We ran r2SCAN+rVV10 with HSE06 band edges on an In-on-W substitution in 2H-WSe2 (at the defect's most favorable μ limit) (remark: further charges may be stable) and found that its defect formation energy at the valence band maximum (q = +1) is 3.83 eV, its defect formation energy at the valence band maximum (q = 0) is 3.69 eV and its defect formation energy at the valence band maximum (q = -1) is 4.30 eV.
We ran r2SCAN+rVV10 on Pb8O5(PO4)2 in #12 and found that its theoretical Eg (monolayer) is 3.14 eV, its theoretical smallest direct gap of the isolated layer is 3.16 eV and its theoretical SOC-included band gap Eg of the monolayer is 2.90 eV.
We ran r2SCAN with HSE06 band edges on a vacancy on the Ca sublattice in spurrite Ca5Si2O8(CO3) (4e (0.33, 0.01, 0.13), under optimal growth conditions for forming this defect) (remark: further charges may be stable) and found that its defect formation energy with EF halfway between the VBM and CBM is -0.30 eV.
We ran r2SCAN+U+rVV10 on the (110) facet of Tl2MnF5·H2O in #63 (terminated by half a plane of Tl over O, from the bulk band edges) and found that its EA is 4.19 eV.
We ran r2SCAN meta-GGA on a Ca-on-Hf substitution next to a Sr-on-Hf substitution in baddeleyite-type HfO2 (remark: the host may rearrange around Ca_Hf–Sr_Hf(0); the host may rearrange around Ca_Hf(0); the host may rearrange around Sr_Hf(0)) and found that its complex binding energy (Ca(Hf)^× + Sr(Hf)^× -> (Ca(Hf)-Sr(Hf))^×, isolated defects minus complex) is 0.91 eV.
We ran HSE06 hybrid DFT on the (110) facet of BeS in #136 (terminated by half a plane of Be2S2 over Be, from the bulk band edges) and found that its VBM depth below vacuum is 7.04 eV.
We ran r2SCAN meta-GGA on the (101) surface of Hf3TiSb2 in Immm (ending in half a plane of Hf over Sb) and found that its vacuum work function is 3.73 eV.
We ran r2SCAN with HSE06 band edges on a Ba interstitial in witherite (BaCO3) in #62 (remark: further charges may be stable) and found that its number of unpaired spins in charge state +2 is 0.00 and its number of unpaired spins in charge state +1 is 1.
When the (01-12) facet of Ba3Ga2ZrO8 in #164 (terminated by O (out of BaO2) over BaO and Ga) is calculated with r2SCAN meta-GGA, the energy of filled surface states above the top of the valence band is 0.58 eV, the offset of the empty surface band minimum below the bulk CBM is 0.58 eV and the mean tensile surface stress (τ11 + τ22)/2 is 1.4 N/m.
We ran r2SCAN+rVV10 on a neutral Sn vacancy in PbSnTe2 in R3m (Sn-rich) and found that its E_f is 0.60 eV.
We ran r2SCAN+rVV10 on Bi2Sn3Te6 in #166 and found that its theoretical Eg (monolayer) is 0.56 eV, its theoretical smallest direct gap of the isolated layer is 0.58 eV and its theoretical SOC-included band gap Eg of the monolayer is 0.10 eV.
We ran r2SCAN with HSE06 band edges on a Si-on-Al substitution in celsian-type BaAl2Ge2O8 (site (0.08, 0.13, 0.53), multiplicity 8, Wyckoff letter f) and found that its number of unpaired spins in charge state +1 is 0.00, its number of unpaired spins in charge state 0 is 1 and its number of unpaired spins in charge state -1 is 0.00.